First-principles data

[ωB97X-D3(BJ)] gaseous Zn(NEt2)⁺, triplet, cation of: (diethylamido)zinc (remark: the ion is at best metastable): d(Zn–N) = 2.065 Å
[PBE0-D3(BJ)//ωB97X-D3(BJ)] gas-phase ion-pair formation e⁻ + ZnMeBr → ZnMe⁺ + Br⁻ + e⁻ (remark: not checked against measurements): thermodynamic energy threshold E_thr at 0 K = 8.13 eV
[r2SCAN] Pt2Si in I4/mmm, No. 139, mode I cleavage on (101), cut between atomic planes 1.64 Å apart, with Pt outermost on both sides: rigid decohesion energy at an opening of 0.15 Å = 0.133 J/m², rigid decohesion energy at an opening of 0.3 Å = 0.430 J/m², rigid decohesion energy at an opening of 0.45 Å = 0.789 J/m², rigid decohesion energy at an opening of 0.6 Å = 1.153 J/m², rigid decohesion energy at an opening of 0.8 Å = 1.598 J/m², rigid decohesion energy at an opening of 1.05 Å = 2.064 J/m²
[PBEsol on r2SCAN geometries] Ti2CN in I41/amd, No. 141, vacancy-mediated Mo diffusion, alloy with ordered site occupancy, diffusing atom at a Ti lattice site, forming a pair with a missing Ti atom (remark: not checked against measurements): Eb(solute–vacancy), with Eb > 0 for attraction = 0.37 eV